Computed values

formula & system & method & result \\
\hline
gaseous MoCp(OMe)2 & name: (cyclopentadienyl)dimethoxomolybdenum & ωB97X-D3(BJ) & zero-point energy correction 4.585 eV \\
gaseous AlMe2(OtBu) & name: (tert-butoxo)dimethylaluminium & ωB97X-D3(BJ) & zero-point energy correction 5.398 eV \\
gaseous AlCl2(hfac) & name: dichloro(hexafluoroacetylacetonato)aluminium & ωB97X-D3(BJ) & zero-point energy correction 1.978 eV \\
gaseous ZrFCl3⁻ & doublet, anion of: trichlorofluorozirconium & ωB97X-D3(BJ) & zero-point energy correction 0.129 eV; lowest harmonic vibrational wavenumber 62 1/cm; highest harmonic frequency ω$_{max}$ 578 1/cm \\